Simulation summary

According to rVV10, MnCoPdNi [P42/mmc] has a density of states N(E) averaged over approximately EF ± 0.4 eV of 1.301 states/eV per atom, a spin polarization ratio near the Fermi energy of 5.81 % and a maximum site-projected spin moment of 2.975 μB.
At the PBEsol level, monoclinic PdPt₇Te₁₂ [Pm] shows a calculated density of 10.68 g/cm^3, a mean distance to the closest neighbouring atom of 2.652 Å, a cell parameter a of 6.946 Å, a lattice parameter b of 4.013 Å, a cell length c of 16.91 Å and a conventional unit-cell parameter β of 97.90 deg.
At the PBEsol+DMFT level, a mercury-for-copper substitution (Hg(Cu)) in tetragonal Cu₂CoSnSe₄ [I4̄2m] (substituted fraction x = 1/8) shows a max. long-lived d moment (PM state) of 2.815 μB and a largest instantaneous d-shell magnetic moment of 2.868 μB.
At the r2SCAN level, Na2MnSnBr6 [R3] shows a maximum site-projected spin moment of 4.601 μB.
At the HSE06 level, tetragonal K₂MgH₄ (001) [I4/mmm] (6.7 Å thick film) shows an E_vac − E_VBM of 4.1 eV.
At the PBEsol level, orthorhombic NaGaO₂ (010) [Pna2₁] (3.6 Å thick film) shows a surface formation energy of 1.1 J m-2.
According to r2SCAN, a lead-for-germanium substitution (Pb(Ge)) in A15 Nb₃Ge [Pm3̄n] (substituted fraction x = 1/8) has a substitutional energy of 1.5 eV.
According to r2SCAN+SOC, tetragonal SrZn₂InGa (100) [I4mm] (4.4 Å thick film) (remark: doubtful: it includes the strain energy of another functional's geometry) has a surface formation energy of 0.9 J m-2.
At the PBEsol level, tetragonal TaNi₄P₂ [P4₂/mnm] shows a density of states N(E) averaged over approximately EF ± 0.4 eV of 0.638 states/eV per atom, a Hill-averaged shear modulus GH of 94.21 GPa, an aggregate Young's modulus Y (VRH) of 250.3 GPa, a C11 of 350.6 GPa, a C12 of 171.4 GPa and a C13 of 199.0 GPa.
At the PBEsol level, monoclinic Mg₃Se₂Te (010) [Cc] (19.4 Å thick film) shows a surface formation energy of 0.4 J m-2.
At the PET-OMat-S (machine-learned potential) level, S substituting for Te (next to 3 Ca, 1 La and 2 Y) in Ca4LaY3Te8 [R-3m] (1 in 16) shows a substitutional energy of -0.8 eV.
At the BEEF-vdW level, MoNi6Zn [P4/mmm] shows a density of states N(E) averaged over approximately EF ± 0.4 eV of 0.779 states/eV per atom.
At the PBEsol level, eta-Mn₃N₂ (101) (8.2 Å thick film) (remark: not the ground state; doubtful: the cells may be in different spin or electronic states, so their differences needn't come from the stated change) shows a density of states N(E) averaged over approximately EF ± 0.2 eV of 0.913 states/eV per atom, a spin polarization ratio near the Fermi energy of 15.71 % and a maximum site-projected spin moment of 1.920 μB.
At the MS0 level, a neutral Zn vacancy in LiNbO3-type ZnPbO3 [R3c] (40-atom cell) shows a total spin moment ms of the cell of 2 μB and a maximum site-projected spin moment of 0.187 μB.
At the r2SCAN level, a gold-for-silver substitution (Au(Ag)) in tetragonal LiAgGa₂S₄ [I4̄] (substituted fraction x = 1/4) shows a substitutional energy of 0.7 eV.
At the r2SCAN level, a neutral hydrogen interstitial (Hᵢ) in tetragonal InGa₄Al₃P₈ [P4̄m2] (periodic cell with 32 atoms) shows a computed largest energy gap near the Fermi level of 0.718 eV and a computed energy of the lowest unoccupied state relative to the highest occupied state of 0.000 eV.
According to r2SCAN, an indium-for-nickel substitution (In(Ni)) in L12 Ni₃Si (substituted fraction x = 1/24) has a cell parameter a of 3.503 Å, an average bond length at the dopant site (12 nearest neighbors) of 2.571 Å and a ΔV/V (per-atom volumes) of 3.326 %.
At the PBEsol level, cubic Nb₃Ga₂C (001) [P4₁32] (3.5 Å thick film) shows a surface formation energy of 2.7 J m-2.
According to MACE-MPA-0 (machine-learned potential), a neutral yttrium monovacancy (V(Y)) in cubic YMnCo₄ [F4̄3m] (pure-element reservoirs, 24-atom supercell) has a formation energy E_f of 3.6 eV.
At the MS1 level, trigonal U₂N₃ (0001) [P3̄m1] (17.0 Å thick film) shows an electron work function of 3.8 eV.
According to MS-B86bl, a neutral magnesium monovacancy (V(Mg)) in hexagonal Mg₃Pd₂Ag₃ [P6̄2m] (pure-element reservoirs, 24-atom supercell) (remark: doubtful: it includes the strain energy of another functional's geometry) has a formation energy E_f of 2.1 eV.
According to LDA, monoclinic HfTiSnS₆ [Cm] (remark: doubtful: it includes the strain energy of another functional's geometry) has a formation enthalpy of -1.2 eV per atom.
At the r2SCAN level, a nanosheet of orthorhombic ScGeSe₃ [Cmc2₁] (2 monolayers) shows an electron work function of 5.7 eV.
According to HSE06, a bismuth-for-cadmium substitution (Bi(Cd)) in tetragonal Cu₂CdSiS₄ [I4̄2m] (substituted fraction x = 1/5) has a cell parameter a of 5.570 Å, a cell length c of 10.17 Å, an average bond length at the dopant site (4 nearest neighbors) of 2.755 Å and a ΔV/V (per-atom volumes) of 1.481 %.